Simulation summary

non-crystalline In–Ga–Zn oxide with [In]:[Ga]:[Zn] = 1:1:4, O atom (bonded to 2 Ga and 2 Zn; 2.94 Å from the defect) at an O vacancy (charge +2; the missing O was bonded to 1 Ga and 3 Zn; nearest metals Zn at 2.2 Å, Zn at 2.4 Å, Ga at 2.4 Å, Zn at 2.6 Å and Ga at 3.1 Å) | r²SCAN (remark: not checked against measurements; a learned potential made the glass; without the cell's charged background, about 0.2 eV higher per unit of positive charge; with the core hole its sign may differ) | initial-state O 1s core-level shift (CLS) from the mean O binding energy in the defect-free film: 0.62 eV | ΔEB(O 1s, initial state) with respect to the same site in the defect-free cell: 0.17 eV
free-standing (111) slab of monoclinic (P21/c) HfO₂ with 3 cation layers, surface oxygen replaced by fluorine (2 F per O), 4 O exchanged per side per 49 Å² | r2SCAN+rVV10 (remark: not checked against measurements; rough) | energy of an S = 1 state with respect to the S = 0 state: 5.2 eV
bare Mo(110) versus 4H-SiC(0001), with one OH on each top Si atom, initial uptake of MoF6 with no inhibitor, precursor supplied at 10 Pa | transition-state theory on rev-vdW-DF2//r2SCAN+rVV10 (no better than guessing on published processes) (remark: this method missed its lab check on sticking probabilities; first steps on ideal surfaces, not a film's selectivity; this approach missed its lab check on selectivity; uptake on Mo(110) may be too high; uptake on hydroxylated SiC may be too high) | orders of magnitude in uptake-rate ratio, Mo(110) over hydroxylated SiC, at 250 °C: 6.8 | orders of magnitude in uptake-rate ratio, Mo(110) over hydroxylated SiC, at 400 °C: 6.4 | orders of magnitude in uptake-rate ratio, Mo(110) over hydroxylated SiC, at 550 °C: 6.0
the reaction SiCl* + H* → HCl* + Si* on W(110) | optB88-vdW//rev-vdW-DF2 (remark: not checked against measurements) | ΔE of reaction with adsorbates at infinite separation: 1.67 eV
gaseous Ru(tBu-dad), name: (1,4-di-tert-butyl-1,4-diazabutadiene)ruthenium | PBE0-D3(BJ)//ωB97X-D3(BJ) (remark: not checked against measurements) | vertical detachment energy of the anion: 0.44 eV
decomposition of chemisorbed or physisorbed CH₃CH to surface-bound CH₃C and H on Al/Sc-terminated Al₃Sc(111) | r2SCAN+rVV10//rev-vdW-DF2 (remark: not checked against measurements) | ΔE of reaction with adsorbates at infinite separation: 0.60 eV
SiH₃N(CH₃)₂ adsorbed on the mixed nickel/silicon-terminated (111) face of NiSi already covered with 1.7 CH₂CHCH₂ species per square nanometer, A = 1.16 nm² | rev-vdW-DF2 (remark: an adsorbed state may be short-lived) | net Bader charge of the adsorbate: -0.30 e | ΔΦ_ads: -0.40 eV | highest harmonic vibrational frequency of the adsorbate: 3026 1/cm
amorphous Ta3N5, reaction Ta-N + HF → Ta-F + H-N of one molecule with one Ta-N bond, at one 1.91 Å bond picked for a low product, with the attacked Ta bonded to 4 N, and the leaving N to 3 Ta at angles of 109° and 133° to the bond | PBE0-D3(BJ) on r2SCAN+rVV10 geometries (remark: a learned potential made the glass) | calculated zone-centre energy gap of the cell prior to the molecule's arrival: 3.05 eV
amorphous In-Ga-Zn oxide (In:Ga:Zn = 1:3:6), Zn atom (neighbours O at 1.96, 2.00, 2.12 and 2.16 Å; H at 1.72 Å; nearest metal Zn at 3.16 Å; 1.72 Å from the defect) at interstitial H (charge 0; as H on metal; nearest metals Zn at 1.7 Å, Zn at 1.7 Å, Ga at 2.5 Å, Zn at 2.9 Å and In at 3.4 Å) | HSE06 on r2SCAN geometries (remark: a learned potential made the glass; the structure isn't a minimum in HSE06; this form is never the stable one in HSE06) | s-orbital spin population in the atom's PAW sphere: -0.002 electrons | np↑ − np↓ within the atomic PAW sphere: 0.022 electrons | d spin density integrated over the atom's PAW sphere: 0.045 electrons
(0001) LaF₃ surface, reaction La* + 3 F* + Hdmae(g) → La vacancy + LaF2(dmae)(g) + HF(g) (dmae = 2-dimethylaminoethoxide) at a top La atom (originally bonded to 9 F), cell area 1.33 nm² | RPBE//r2SCAN+rVV10 (remark: r2SCAN+rVV10 missed its lab check on which materials etch) | overall reaction energy, normalized per atom removed: 3.42 eV
PtAl in P2₁3, self-supporting film (orientation (111), thickness 0.84 nm), 12 atomic layers thick, inequivalent surfaces, Pt termination on top, cleaved 0.87 Å above the next Al plane, current in the [101̄] direction at 300 K | RPBE on rescaled r2SCAN geometries (remark: not checked against measurements) | ballistic Landauer conductance per unit width at μ − EF = -0.2 eV: 3.91 G₀/nm | ballistic Landauer conductance per unit width at μ − EF = -0.1 eV: 3.47 G₀/nm | ballistic Landauer conductance per unit width at μ − EF = +0.1 eV: 2.12 G₀/nm | ballistic Landauer conductance per unit width at μ − EF = +0.2 eV: 2.51 G₀/nm
InGaZnO₄ in a low-density amorphous state at 4.75 g/cm³, H atom (of a hydroxyl; nearest O at 0.977 and 1.97 Å; its O has In at 2.08 Å (which has 4 O), In at 2.18 Å (6 O)) at interstitial H (charge -1; as a hydroxyl; nearest metals In at 2.6 Å, Zn at 2.7 Å, In at 2.7 Å, Ga at 3.0 Å and Ga at 3.1 Å) | HSE06 on r2SCAN geometries (remark: such values missed their lab check, which had only other elements; a learned potential made the glass; metals trap two of the electrons, and in HSE06 such forms are almost never as stable as charge +1) | nuclear quadrupole coupling constant C_Q of ²H: 0.258 MHz | asymmetry parameter η of the electric field gradient tensor: 0.07
monolayer WS₂ with an adsorbed Ta_4 cluster, lowest-energy structure found, unreacted with the surface | r2SCAN+rVV10 (remark: this method missed its lab check; a much lower form may have been missed; rests on an intact structure that is metastable against reacting with the surface; the program warned about an electronic state) | energy required to break up into separate 2- and 2-atom clusters on the surface: 6.29 eV
gas-phase dissociative ionization e⁻ + SnH3(vinyl) → SnH3 + C2H3⁺ + 2 e⁻ | B2GP-PLYP-D3(BJ)//ωB97X-D3(BJ) (remark: not checked against measurements) | 0 K thermochemical threshold energy: 11.82 eV
HF on the pristine bixbyite In₂O₃ (111) surface, coverage 0.56 per nm², reacted: split into F (on In) and H (on O), 1 F-H bond opened | ωB97M-V//r2SCAN+rVV10 (remark: not checked against measurements; other products may be lower) | reactive chemisorption energy, gas-phase reference (negative = exothermic): -2.19 eV
diamond cubic Si, Pt_Si center, charge +1, spin 1/2, about C3v symmetry, nucleus: Si with 4 Si at 2.35 to 2.37 Å, 6.04 Å from the atom with the most spin, mean of 3 alike | HSE06 (remark: the isotropic part lacks core polarization) | ²⁹Si HFC Axx (principal value of smallest magnitude): -16.9 MHz | intermediate-magnitude principal value of the ²⁹Si hyperfine tensor: -17.7 MHz | ²⁹Si A-tensor eigenvalue of greatest magnitude: -33.0 MHz